anatase TiO2 (I41/amd) | DFT-LDA | calculated smallest direct gap 2.396 eV [lab value: smallest direct gap 3.5 eV (anatase)]
anatase hafnium oxide (I4_1/amd) | GW (G0W0 from PBEsol) | calculated smallest direct gap 6.742 eV [lab value: HfO2 (phase not stated): smallest direct gap 5.9 eV]
tetragonal Al2AsPO8 (I-4), -1.2% biaxial strain in the (001) plane | HSE06@PBE | calculated smallest direct gap 6.705 eV
tetragonal LuScO3 (lutetium scandate) (I4/mcm) | DFT (PBE) | calculated smallest direct gap 2.791 eV
Sn2GeS6, sheet, on the lattice of Sn2GeSe6 | DFT (PBEsol) | calculated smallest direct gap 1.245 eV
rhombohedral Ca2SbF (R-3m) | HSE06@PBE | calculated smallest direct gap 1.429 eV
trigonal Li3LaPBi (P3m1) | GW (G0W0 from PBE) | calculated smallest direct gap 1.298 eV
rutile GeO2 (P42/mnm), -3% biaxial strain in the (001) plane, other dimensions held | GW (G0W0 from PBE) | calculated smallest direct gap 3.992 eV [lab value: unstrained GeO2 (rutile, P42/mnm): optical gap 5.35 eV (direct-allowed transition)]
tetragonal In2GaP3 (I-4m2) | HSE06+D3(BJ) | calculated smallest direct gap 1.483 eV
rhombohedral ordered GaAl0.5In0.5O3 (R3) | HSE06@PBE | calculated smallest direct gap 4.097 eV
monoclinic CuGaSSe (Cc), +2.4% biaxial strain in the (100) plane | B3LYP | calculated smallest direct gap 1.570 eV [lab value: unstrained CuGaSSe (I-42d): optical gap 1.92 eV (absorption)]
rhombohedral ordered Mg0.5Zn0.5Se (R3m) | DFT (PBEsol) | calculated smallest direct gap 1.563 eV
monoclinic Y3In2Al2GaN8 (Cm), +2.4% uniaxial strain along [100], other dimensions held | AM05 | calculated smallest direct gap 1.409 eV
trigonal ordered Ga0.5Al0.5N (P3m1), -1% biaxial strain in the (0001) plane | GLLB-SC | calculated smallest direct gap 4.637 eV
rhombohedral ordered Mg0.5Cd0.5SnO3 (R3) | HSEsol | calculated smallest direct gap 3.139 eV
delafossite LuAgO2 | r2SCAN meta-GGA | calculated smallest direct gap 3.326 eV